Computed values

Calculations on HfLa₂O₇Zr (space group Imma, #74) with HSE06 yield a lattice constant a of 7.616 Å, a lattice constant b of 7.619 Å and a lattice constant c of 10.77 Å.
With PBEsol, we obtain for Co₂Cu₂Ni₃ (space group P-1, #2) a lattice constant a of 3.482 Å, a lattice constant b of 4.265 Å, a lattice constant c of 5.551 Å, a density of 9.387 g/cm³, a mean distance to the nearest neighbour of 2.433 Å and a mean distance from Cu to its 12 nearest neighbours of 2.472 Å.
With PBEsol, we obtain for a (110) film of NbPt₂ (slab thickness of about 10 Å) a lattice constant a of 4.778 Å, a lattice constant b of 8.381 Å, a mean distance to the nearest neighbour of 2.679 Å and a height between the outermost atoms of 7.033 Å.
Calculations on Pt₃Si₆Ti (space group P3m1, #156) with r2SCAN yield a lattice constant a of 3.819 Å, a lattice constant c of 12.75 Å, a density of 8.264 g/cm³, a mean distance to the nearest neighbour of 2.466 Å and a shortest distance between two atoms of 2.402 Å.
With r2SCAN+D3(BJ), we obtain for NbS₈SnTi₂ (space group C2, #5) a lattice constant a of 11.48 Å, a lattice constant b of 7.051 Å, a lattice constant c of 6.089 Å, a density of 3.799 g/cm³, a mean distance to the nearest neighbour of 2.416 Å and a β of the conventional cell of 90.03 °.
With r2SCAN, we obtain for dihafnium sulfide (space group P6₃/mmc, #194) a lattice constant a of 3.379 Å and a lattice constant c of 11.76 Å. Experimentally, it has a = 3.37, c = 11.79 Å (anti-2Ha-NbS2 type).
Calculations on FeGe₂In₃Sc₃ (space group P-62m, #189) with PBEsol yield a lattice constant a of 7.026 Å, a lattice constant c of 3.977 Å, a density of 6.647 g/cm³, a mean distance to the nearest neighbour of 2.703 Å and a shortest distance between two atoms of 2.631 Å.
With r2SCAN, we obtain for kutnohorite C₂CaMnO₆ a lattice constant a of 4.895 Å and a lattice constant c of 16.23 Å. In experiments on it, a = 4.88, c = 16.36 Å (kutnahorite).
With PBEsol, we obtain for Au₆BiSn₃ (space group Cmc2₁, #36) a lattice constant a of 9.252 Å, a lattice constant b of 10.75 Å, a lattice constant c of 8.951 Å, a density of 13.03 g/cm³, a mean distance to the nearest neighbour of 2.779 Å and a shortest distance between two atoms of 2.761 Å.
With r2SCAN, we obtain for the point defect Pt_Cu in Ba₂CuO₃ (space group Immm, #71) (1 out of 5) a lattice constant a of 3.815 Å, a lattice constant b of 4.124 Å, a lattice constant c of 13.09 Å, a mean distance from the doped site to its 4 nearest neighbours of 2.063 Å and a change in volume per atom of 0.871 %.
Calculations on the point defect Mn_Ni in double perovskite Ca₂NiO₆W (1 out of 4) with HSE06 yield a lattice constant a of 5.403 Å, a lattice constant b of 5.576 Å, a lattice constant c of 9.387 Å, a mean distance from the doped site to its 6 nearest neighbours of 2.131 Å and a change in volume per atom of 1.219 %.
With r2SCAN+D3(BJ), we obtain for Ru substituting for Ta (site 1 of 3) in TaSe2 (space group P-6m2) (1 in 16) (remark: doubtful: the cells may differ in a second way, such as a distortion that only some of them made, so their differences needn't come from the stated change) a lattice constant a of 3.441 Å, a lattice constant c of 25.70 Å and a change in volume per atom of -0.315 %.